Computed values

- single Rh atom adsorbed at an A-type, square-microfaceted step of Os(0001): RPBE (remark: the same calculation in r2SCAN+rVV10 missed its lab check on barriers) terrace hopping barrier, upper terrace 0.544 eV, Ed for hopping along the lower side of the step edge 1.030 eV, step-descent barrier by hopping, from the upper step edge 0.646 eV, ES barrier for descent by hopping, E_saddle(step) − E_saddle(terrace) -0.150 eV, descent saddle-point energy for the exchange mechanism, relative to the upper-edge adsorption site 1.271 eV, Ehrlich–Schwöbel barrier via atomic exchange (saddle-point energy at the step minus that on the terrace) 0.475 eV
- SiH₃CH₃* → SiH₂CH₃* + H* on W-precovered, Si-terminated tetragonal WSi₂(112) (18.5 W/nm²), 1.24 nm² surface supercell: harmonic transition-state theory on optB88-vdW//rev-vdW-DF2 (remark: the same calculation in rev-vdW-DF2 missed its lab check on clean surfaces' barriers; an adsorbed state may be short-lived; the barrier may be far too high, as the path may not begin at the reactant's lowest pose; the layer is metastable; the barrier may be far too high, as the top wasn't joined to the reactant; no saddle, as the path falls straight to the products) log₁₀(k_−1/s⁻¹), reverse step, per site with θ = 1 for each reacting adsorbate, T = 300 °C -1.6
- pristine (001) surface of β-Mo₂N, ordered monolayer of the carboxylic acid C13H26O2 (R-COOH → RCOO* + ½ H2, R = dodecyl), packing density 3.69 molecules/nm², 2 per supercell: rev-vdW-DF2 (remark: this kind of calculation missed its lab check; r2SCAN+rVV10's magnetism here may be an artefact; such tilts were far too large) mean tilt angle θ of the tails relative to the surface normal 47.5 °
- amorphous indium zinc oxide with an atomic In:Zn ratio of 1:3, In atom (bonded to 5 O; 3.41 Å from the defect) at interstitial H (charge -1; as a hydroxyl; nearest metals Zn at 2.5 Å, Zn at 2.6 Å, Zn at 2.7 Å, Zn at 2.7 Å and Zn at 2.8 Å): LAK on r2SCAN geometries (remark: such values missed their lab check, which had only other elements; a learned potential made the glass; it may ionize in a larger cell; metals trap two of the electrons, and in HSE06 such forms are almost never as stable as charge +1; includes a lasting rearrangement of the glass) C_Q(¹¹⁵In) 234 MHz